Calculated properties

Formula	System	Theory	Remark	Quadrupole coupling C_Q of ⁶⁷Zn [MHz]
low-density non-crystalline InGaZnO4 (mass density 5.53 g/cm³)	Zn atom (bonded to 4 O at 1.87 to 2.12 Å), non-defective cell, melt-quench realization 5	LAK on r²SCAN geometries	such values missed their lab check; a learned potential made the glass	-24.2